Calculations on the initial uptake of MoCl5 after the inhibitor acetylacetone (enol) (100 Pa; a layer with a one-molecule gap in each cell wherever it stays) on bare W(110) versus amorphous Si3N4 with 4.3 NH2 and 4.3 NH per nm² (precursor at 10 Pa) with transition-state theory on optB88-vdW//r2SCAN+rVV10 (no better than guessing on published processes) (remark: r2SCAN+rVV10 missed its lab check on sticking probabilities; first steps on ideal surfaces, not a film's selectivity; one patch of a glass that a learned potential made; the limits are for a further step that takes 1 s or no time; the slab has a lower form; this approach missed its lab check on selectivity; uptake on Si3N4 may be too high; uptake on W(110) may be too high) yield a lower bound on log10(r_uptake on W(110) / r_uptake on Si₃N₄) at 250 °C of 0.0 and an upper limit of the log10 uptake-rate ratio W(110)/Si₃N₄ at 250 °C of 7.7.